Simulation summary

Task: estimate the transition-state theory on rev-vdW-DF2//r2SCAN+rVV10 result for the reaction GeH3CH3(g) → GeH2CH3* + H* (dissociative adsorption) at the two atoms of one dimer (bare Si and bare Si) on adsorbate-free Si(001)-(2×1) (surface cell area 2.36 nm²) (remark: r2SCAN+rVV10 missed its lab check on barriers).
Answer: log10(k/s⁻¹) from the adsorbed state at 800 °C 10.7 and log10(k/s⁻¹) from the adsorbed state at 1000 °C 11.0

Q: What does transition-state theory on HSE06-D3(BJ)//r2SCAN+rVV10 give for the reaction SnH3* → SnH* + H2(g) (elimination from an adsorbed fragment; the group's H leaves with one of its own H atoms) at the two atoms of one dimer (Ge-SnH3 and Ge-H) on otherwise H-covered Si(001)-2×1 (2.36 nm² cell) (remark: not checked against measurements; a higher saddle may lie on the way; the surface rearranged as it relaxed)?
A: The log10 of k in 1/s for the activated step at a temperature of 400 °C is 2.7, the log10 of k in 1/s for the activated step at a temperature of 600 °C is 5.0, the log10 of k in 1/s for the activated step at a temperature of 800 °C is 6.5 and the log10 of k in 1/s for the activated step at a temperature of 1000 °C is 7.5.

Task: estimate the transition-state theory on ωB97M-V//r2SCAN+rVV10 result for the etch step (*NH)2(*O)SiF + HF(g) + H2O(g) → (*NH)(*O)SiF2···*NH2 + H2O(g) (HF adding across the Si-N back bond, with H2O as the proton's relay; NH in place of two of the site's O neighbours) on hydroxylated α-cristobalite SiO2(101) with 4.9 single silanols per nm² (surface unit cell of 1.63 nm²) (remark: r2SCAN+rVV10 missed its lab check on barriers).
Answer: log10(k/s⁻¹) from the adsorbed state at 25 °C -3.5, log10(k/s⁻¹) from the adsorbed state at 250 °C 3.0 and log10(k/s⁻¹) from the adsorbed state at 600 °C 6.4